Calculated properties

| compound | symmetry | system | functional | remark | result |
|---|---|---|---|---|---|
| HfTa<sub>4</sub>C<sub>5</sub> (tetratantalum hafnium pentacarbide) | No. 139 | - | PET-OMat-S (machine-learned potential) | - | B<sub>0</sub> 295 GPa |
| BrHK<sub>2</sub>S | No. 11 | - | mBEEF | doubtful | reciprocal of the direction-averaged inverse hole effective mass 2.401 m_0 |
| Ta5Cr | Cmmm | neutral Ta vacancy (site 3 of 3), 24-atom cell | DFT-r2SCAN | - | N(E) within ~0.4 eV of E<sub>F</sub> 1.119 states/eV per atom |
| As<sub>4</sub>Ca<sub>2</sub>Ni<sub>3</sub> | No. 99 | Pb substitutional on As (5-fold site), 1 out of 16 | DFT-HSE06 | - | N(E) within ~0.4 eV of E<sub>F</sub> 0.336 states/eV per atom |
| (1 0 0) LaNNiSi surface | No. 129 | thickness t = 3.8 Å | BEEF-vdW | - | calculated band gap E<sub>g</sub> 0.00 eV |
| Ag<sub>2</sub>Au<sub>5</sub>In<sub>3</sub>Ni<sub>2</sub> | No. 44 | - | DFT-r2SCAN | - | N(E) within ~0.4 eV of E<sub>F</sub> 0.421 states/eV per atom |
| ZrPtGa | P-62c | Hf substituting for Zr, 1 in 12 | DFT (LDA) | - | N(E) within ~0.4 eV of E<sub>F</sub> 0.410 states/eV per atom |
| Ca<sub>6</sub>O<sub>8</sub>Ru | No. 139 | - | DFT-r2SCAN | doubtful: the average over energy may be far from the value at the Fermi level itself, and can even change the other way | N(E) within ~0.4 eV of E<sub>F</sub> 0.207 states/eV per atom; spin polarisation near the Fermi level -99.95 % |
| K<sub>2</sub>Li<sub>2</sub>O<sub>4</sub>Pb | No. 12 | neutral native Li interstitial, relative to the pure elements, supercell of 27 atoms | SCAN+rVV10 | doubtful: it includes the strain energy of another functional's geometry | ΔE<sub>f</sub> -0.59 eV |
| RaCrS2 | - | (001) film, about 9 Å thick (on the ordered crystal's own axes), with O for the outermost S | HSEsol | - | calculated band gap E<sub>g</sub> 0.00 eV |
| Ni3Al | P63/mmc | neutral Al-on-Ni antisite, 24-atom cell, Ni-rich | TM | doubtful: it includes the strain energy of another functional's geometry | ΔE<sub>f</sub> 0.77 eV |
| RbKS | Pnma | (110) surface, 10.6 Å film | DFT-HSE06 | - | average nearest-neighbor distance 3.121 Å; slab thickness between the outermost nuclei 10.34 Å; closest atom–atom distance 2.934 Å |
| CdPbSn<sub>2</sub>Te<sub>4</sub> | No. 74 | - | DFT-PBEsol | - | cell volume per atom 30.6 Å³ per atom |
| As<sub>2</sub>Cu<sub>2</sub>K<sub>3</sub>Na | No. 6 | neutral missing Na atom, 32-atom simulation cell | DFT-HSE06 | - | calculated widest gap in the density of states around E<sub>F</sub> 1.653 eV; calculated HOMO-LUMO gap 0.000 eV |
| Hg3Zn2Te5 | I-4m2 | (100) surface, 8.9 Å film | MACE-MPA-0 (machine-learned potential) | - | surface energy γ 0.12 J m⁻² |
| Au<sub>3</sub>BiMg<sub>2</sub> | No. 123 | - | MS1 | - | calculated band gap E<sub>g</sub> 0.00 eV |
| (1 0 0) Ag<sub>2</sub>CuSnTe<sub>4</sub> surface | No. 121 | thickness t = 15.3 Å | HISS | doubtful: it includes the strain energy of another functional's geometry | surface energy γ 0.45 J m⁻² |
| (0 0 1) AgCa<sub>2</sub>N surface | No. 63 | thickness t = 4.9 Å | DFT-r2SCAN | - | surface energy γ 0.67 J m⁻² |
| Hf3Nb6Al5Hg | Amm2 | middle pair | DFT-r2SCAN | - | cell length a 10.43 Å; b 10.23 Å; unit cell dimension c 10.24 Å; closest separation of the Hg atom pair 3.115 Å |
| B2 CoAl | Pm-3m | Ni substituting for Co, 1 in 16 | DFT (LDA) | doubtful: it includes the strain energy of another functional's geometry | substitution energy E<sub>sub</sub> 0.14 eV |
| CMo<sub>4</sub>N<sub>4</sub>Ta | No. 156 | - | SOGGA | - | N(E) within ~0.4 eV of E<sub>F</sub> 0.406 states/eV per atom |
| AgIrScZr | No. 216 | neutral antisite Ag on the Zr sublattice, 32-atom simulation cell | DFT-r2SCAN | - | avg. 1NN radial relaxation around the defect (+ outward, − inward) 0.075 Å; maximum host-atom displacement 0.164 Å |
| I<sub>6</sub>NbV | No. 162 | neutral H interstitial defect, relative to the pure elements, supercell of 24 atoms | DFT (LDA) | - | ΔE<sub>f</sub> 1.53 eV |
| (1 0 1) Co<sub>2</sub>CuPt<sub>3</sub> surface | No. 123 | thickness t = 7.8 Å | DFT-r2SCAN | - | average nearest-neighbor distance 2.539 Å; slab thickness between the outermost nuclei 6.776 Å; closest atom–atom distance 2.395 Å |